crystal	space group	case	method	result
In₆P₂As₃Sb	P3m1, #156	-	r²SCAN	electronic DOS in a window of about ±0.4 eV centered on the Fermi energy 0.442 states/eV per atom
Ca₂IrRh₃	R3̄m, #166	manganese incorporated on the iridium sublattice (MnIr), 1 in 4	LDA	electronic DOS in a window of about ±0.4 eV centered on the Fermi energy 1.001 states/eV per atom; spin polarization ratio near the Fermi energy 0.40 %; net magnetic moment of the simulation cell (spin only) 4.584 μ_B; max. atomic spin moment m_s 3.405 μ_B
Mg₂Rh₅CoB₂	P4/mbm, #127	-	r2SCAN+rVV10	electronic DOS in a window of about ±0.4 eV centered on the Fermi energy 0.404 states/eV per atom; spin polarization ratio near the Fermi energy -22.14 %; max. atomic spin moment m_s 2.319 μ_B
HfV₂P	Cmcm, #63	neutral interstitial boron (Bᵢ), 24-atom cell	GGA-PBEsol	electronic DOS in a window of about ±0.4 eV centered on the Fermi energy 0.561 states/eV per atom
Zr₂Pd₉Cu	P4/mmm, #123	-	HSE06	electronic DOS in a window of about ±0.4 eV centered on the Fermi energy 0.377 states/eV per atom
AuInSn	Cm, #8	lead incorporated on the indium sublattice (PbIn) (site 2 of 4), 1 in 12	HISS	electronic DOS in a window of about ±0.4 eV centered on the Fermi energy 0.303 states/eV per atom
Hf₂Zr₂Ni₃As₈	P4̄m2, #115	silicon incorporated on the arsenic sublattice (SiAs) (site 3 of 4), 6.25% Si	GGA-PBEsol	electronic DOS in a window of about ±0.4 eV centered on the Fermi energy 0.470 states/eV per atom
Nb₁₅ReRh₁₆	I4/mmm, #139	-	optB88-vdW	electronic DOS in a window of about ±0.4 eV centered on the Fermi energy 0.809 states/eV per atom
Ti₃VAl₂C₂	P3̄m1, #164	-	HSE06	electronic DOS in a window of about ±0.4 eV centered on the Fermi energy 0.290 states/eV per atom; arithmetic mean of the Voigt and Reuss shear moduli 132.0 GPa; modulus of elasticity (Hill average) 312.9 GPa; elastic modulus C11 353.9 GPa; elastic modulus C12 74.04 GPa; elastic modulus C13 81.30 GPa
Ba₂Pd₄AuSn₃	C222, #21	antimony incorporated on the tin sublattice (SbSn) (5-fold site), 1 in 9	r²SCAN	electronic DOS in a window of about ±0.4 eV centered on the Fermi energy 0.505 states/eV per atom
FeMnAl₂	P4/mmm, #123	zinc incorporated on the iron sublattice (ZnFe), 1 in 8	GAM	electronic DOS in a window of about ±0.4 eV centered on the Fermi energy 0.938 states/eV per atom; spin polarization ratio near the Fermi energy -61.62 %
Hf₃S₂Te₄	P3m1, #156	arsenic incorporated on the tellurium sublattice (AsTe) (site 1 of 4), 1 in 16	rVV10	electronic DOS in a window of about ±0.4 eV centered on the Fermi energy 0.230 states/eV per atom